First-principles data

## AlGaSb<sub>2</sub> (P-4m2)
DFT (PBE) results
ΔE<sub>mix</sub> vs. F-43m AlSb and F-43m GaSb: 3.687 meV atom⁻¹